DFT (r2SCAN) gives Fe2Pt3 (Fdd2) a fractional change in magnetic moment per fractional change in volume of 0.39 and an inverse volume compressibility of 216 GPa.

DFT (r2SCAN) gives NbFe4Sn (F-43m) a fractional change in magnetic moment per fractional change in volume of 0.92 and an inverse volume compressibility of 159 GPa.

DFT (r2SCAN) predicts that YNbSi (P4/nmm) has a fractional change in magnetic moment per fractional change in volume of 0.28 and an inverse volume compressibility of 107 GPa.

r2SCAN+rVV10 gives Y3Se2 (R-3m) a fractional change in magnetic moment per fractional change in volume of -1.19 and an inverse volume compressibility of 69.0 GPa.

DFT (r2SCAN) predicts that MnNi3 (I4/mmm) has a fractional change in magnetic moment per fractional change in volume of 0.47 and an inverse volume compressibility of 188 GPa.

DFT (r2SCAN) gives Sr2ZrIrO6 (Fm-3m) a fractional change in magnetic moment per fractional change in volume of 0.13 and an inverse volume compressibility of 185 GPa.

DFT (r2SCAN) gives Zr4Mn4Si7 (I4/mmm) a fractional change in magnetic moment per fractional change in volume of 2.38 and an inverse volume compressibility of 145 GPa.

DFT (r2SCAN) predicts that Y4MgRh (F-43m) has a fractional change in magnetic moment per fractional change in volume of 10.6 and an inverse volume compressibility of 54.1 GPa.

DFT (r2SCAN) gives Mn2Pd6Au (Fmmm) a fractional change in magnetic moment per fractional change in volume of 0.34 and an inverse volume compressibility of 159 GPa.

DFT (r2SCAN) predicts that Sr2ZnPtO6 (P21/c) has a fractional change in magnetic moment per fractional change in volume of 0.05 and an inverse volume compressibility of 144 GPa.

DFT (r2SCAN) predicts that TiAgAuIn (I-4m2) has a fractional change in magnetic moment per fractional change in volume of 3.32 and an inverse volume compressibility of 118 GPa.

r2SCAN+U gives CoCrGeO6 (P42nm) a fractional change in magnetic moment per fractional change in volume of 1.25 and an inverse volume compressibility of 251 GPa.

DFT (r2SCAN) gives ScTaCo2 (P4/mmm) a fractional change in magnetic moment per fractional change in volume of 1.19 and an inverse volume compressibility of 148 GPa.

DFT (r2SCAN) predicts that Sc4Os7Ge6 (Im-3m) has a fractional change in magnetic moment per fractional change in volume of 13.8 and an inverse volume compressibility of 200 GPa.

DFT (r2SCAN) gives ZrTa2Ru3 (P4/mmm) a fractional change in magnetic moment per fractional change in volume of -3.85 and an inverse volume compressibility of 206 GPa.

DFT (r2SCAN) gives NiPd4Cu (P4/mmm) a fractional change in magnetic moment per fractional change in volume of 0.20 and an inverse volume compressibility of 182 GPa.